(2×2)-O_hcp/Ru(0001) at θ_O = 0.25, surface Ru atom (bonded to H, O and 9 Ru; 1.1 Å below the adsorbate-free surface's top heavy atom; one of 2 alike) beside reacted dicobalt hexacarbonyl tert-butylacetylene (split into C12H9Co2O6 (on O and Ru) and H (on Ru)), surface concentration Γ = 0.57 nm⁻² by r2SCAN+rVV10 (remark: other products may be lower) → bond length d(Ru-H) 1.86 Å, bond length d(Ru-O) 2.01 Å, shortest Ru–Ru bond length 2.55 Å, maximum bond distance r_max(Ru–Ru) 2.83 Å
bare NiSi(010), in the setting Pnma, whose b is the shortest axis, Ru atom (bonded to H and 6 C, and to 2 Si and Ni of the surface) of intact adsorbed RuCp2, coverage 0.89 per nm² by r2SCAN+rVV10 (remark: the thin slab distorts; the surface is metastable, as it has a lower form; partly dissociated, with a bond stretched by over 18%) → bond length d(Ru-H) 1.83 Å, shortest Ru–C bond 2.21 Å, longest Ru-C bond distance 2.32 Å, minimum adsorbate–substrate bond length d(Ru–Si) 2.34 Å, longest adsorbate–surface Ru–Si bond 2.43 Å, adsorbate–surface Ru–Ni bond length 2.95 Å